DFT results

According to HSE06 ΔSCF on r2SCAN+rVV10 geometries, an N atom (in C2H6NSi; bonded to 2 C and Si; accepting an H bond from O) of the adsorbed product of the step O-SiH(NMe2)2* → O-SiH(NMeCH2)* + HNMe2 (earlier: SiH(NMe2)3 binds at O-H and loses NMe2 as HNMe2) on a-SiO2 with OH coverage of 4.1 nm⁻² (coverage 0.69 per nm²) (remark: not checked against measurements; one small patch, and a learned potential made the glass; the surface is metastable, as it has a lower form; the product may have lower forms) has a N 1s binding energy shift with respect to N bound to 2 C and one Si in gaseous tris(dimethylamino)silane of 0.83 eV.

According to PBEsol ΔSCF on r2SCAN geometries, interstitial Rh in beta-Si3N4 in P63/m (charge -1, atom: N with 3 Si at 1.74 to 1.76 Å and 1 Rh at 2.35 Å, 2.4 Å from the defect) (remark: such values missed their lab check) has a nitrogen 1s core-electron binding energy minus its value at the same site in the defect-free lattice of -0.25 eV and a N 1s core-level binding energy shift relative to the average over N sites in the perfect crystal of -0.15 eV.